Computed values

[LAK] O interstitial in a Ti3AlC(001)/amorphous HfO2/Ti3AlC(001) stack, within the electrode, d = 4.0 Å from interface 1, 7.2×10¹³ cm^-2 (remark: one site in one model): oxygen Bader charge = -1.61 e
[HSE06 hybrid DFT] O on B's site beside Cl on N's site in free-standing monolayer h-BN (remark: the same atoms are lower as another defect; such sites, shapes and spins missed their lab check): Bader charge on O (q = -1) = -0.96 e, shortest Cl–B interatomic distance at charge -1 = 1.79 Å, Bader charge on Cl (q = -1) = -0.74 e
[r2SCAN meta-GGA] zinc-blende AlP (F-43m), O on P's site (remark: this charge state isn't settled): oxygen Bader net charge at a total defect charge of +1 = -1.76 e, oxygen Bader net charge at a total defect charge of -1 = -1.82 e
[r2SCAN+rVV10] GaN(000-1):H, neutral O atom on N's site, 0.75 ML H coverage, 1.05 nm² surface cell (remark: its electronic state is in doubt; the polar slab has an unscreened field): Bader charge of the O atom (in the top atomic layer (a threefold site)) = -1.36 e
[DFT (PBEsol)] O_N in an amorphous-HfO2 stack between TiN(111) electrodes carrying 5.2×10¹⁴ additional O per cm², 6-fold Ti-coordinated site in the electrode, 1.1 Å from interface 1, 8.6×10¹³ cm⁻² (remark: one site in one model): oxygen Bader charge = -1.43 e
[HSE06 hybrid DFT] oxygen on carbon's site in a stack of monoclinic HfO2(001) sandwiched between TaC(001) electrodes, 6-fold Ta-coordinated site in the electrode, 4.4 Å from interface 1, 7.5×10¹³ cm⁻² (remark: one site in one model): oxygen Bader charge = -1.47 e
[DFT (PBEsol)] O interstitial in an W(110)/amorphous Al2O3/W(110) stack, within the electrode, d = 3.5 Å from interface 1, 8.8×10¹³ cm^-2 (remark: one site in one model): oxygen Bader charge = -1.29 e